MgZnSe2 (space group Cm, #8), fluorine-for-selenium substitution (F(Se)), crystallographic site 2a located at 0.68, 0, 0.55; r2SCAN+rVV10 with HSE06 band edges; E(-/+) - E_VBM 2.34 eV; E_CBM - E(-/+) 0.66 eV
BaDy2PdO5 (space group P4/mbm, #127), missing barium atom (v(Ba)); r2SCAN with HSE06 band edges (remark: further charges may be stable; 4f levels left out); E(2-/-) - E_VBM 0.85 eV; E_CBM - E(2-/-) 3.04 eV
wurtzite AlN, complex of a magnesium-for-aluminum substitution and a gallium-for-aluminum substitution (Mg(Al)–Ga(Al)); PBE0; E(-/0) - E_VBM 1.08 eV
TiGe2O6 (space group C2/c, #15), aluminum-for-titanium substitution (Al(Ti)); r2SCAN with HSE06 band edges; E(-/0) - E_VBM 1.70 eV; E_CBM - E(-/0) 3.42 eV
Cu2InAlTe4 (space group I-4, #82), missing indium atom (v(In)); r2SCAN+rVV10 with HSE06 band edges (remark: further charges may be stable); E(-/0) - E_VBM 0.05 eV; E_CBM - E(-/0) 1.50 eV; E(2-/-) - E_VBM 0.38 eV; E_CBM - E(2-/-) 1.17 eV; E(3-/2-) - E_VBM 0.73 eV; E_CBM - E(3-/2-) 0.82 eV
4H-SiC, complex of a native carbon interstitial and a silicon-on-carbon antisite (C(i)–Si(C)); r2SCAN (remark: at or just beyond a band edge in HSE06); E(2-/0) - E_VBM 2.73 eV
β-Si3N4, complex of a titanium-for-silicon substitution and a carbon-for-silicon substitution (Ti(Si)–C(Si)); r2SCAN; E(0/+) - E_VBM 0.31 eV; E(-/0) - E_VBM 2.86 eV; E(2-/-) - E_VBM 3.34 eV; E(3-/2-) - E_VBM 4.55 eV
zircon LuVO4, molybdenum-for-vanadium substitution (Mo(V)); DD-RSH-CAM (remark: further charges may be stable); E(0/+) - E_VBM 4.66 eV; E_CBM - E(0/+) 1.33 eV
stibnite Sb2S3 (space group Pnma), O on S's site, site 4c at 0.2 0.25 0.31; r2SCAN+rVV10 with HSE06 band edges; E(2-/0) - E_VBM 1.62 eV; E_CBM - E(2-/0) 0.20 eV
Ge2S3 (space group Pnma, #62), missing sulfur atom (v(S)), on the 4c site with fractional coordinates (0.27, 0.25, 0.71); r2SCAN+rVV10 with HSE06 band edges (remark: further charges may be stable); E(0/2+) - E_VBM 0.07 eV; E_CBM - E(0/2+) 0.92 eV
HgCd2Se3 (space group Cc, #9), lanthanum-for-mercury substitution (La(Hg)); HSE06; E(0/+) - E_VBM 0.94 eV; E_CBM - E(0/+) 0.00 eV
Al4SiO8 (space group C2/m, #12), titanium-for-aluminum substitution (Ti(Al)), 4i site at (0.24, 0, 0.64); r2SCAN with HSE06 band edges; E(0/+) - E_VBM 3.63 eV; E_CBM - E(0/+) 3.00 eV; E(-/0) - E_VBM 5.99 eV; E_CBM - E(-/0) 0.64 eV
Ge3O4 (space group P42/mbc, #135), fluorine-for-oxygen substitution (F(O)), at (x, y, z) = (0.33, 0.83, 0.25), Wyckoff 8g; r2SCAN with HSE06 band edges; E(-/+) - E_VBM 1.94 eV; E_CBM - E(-/+) 1.23 eV
wurtzite GaN (space group P63mc, #186), complex of a beryllium-for-gallium substitution and a beryllium-for-gallium substitution (Be(Ga)–Be(Ga)); r2SCAN; E(2-/-) - E_VBM 0.71 eV
Hg2ZnS3 (space group Cmc21), Hg vacancy; HSE06 (remark: further charges may be stable); E(2+/4+) - E_VBM 0.38 eV; E_CBM - E(2+/4+) 0.88 eV; E(2-/2+) - E_VBM 0.70 eV; E_CBM - E(2-/2+) 0.56 eV
polar orthorhombic HfO2 (space group Pca21, #29), vanadium-for-hafnium substitution; DD-RSH-CAM; E(0/+) - E_VBM 1.54 eV; E_CBM - E(0/+) 5.64 eV; E(-/0) - E_VBM 2.71 eV; E_CBM - E(-/0) 4.47 eV; E(2-/-) - E_VBM 4.90 eV; E_CBM - E(2-/-) 2.28 eV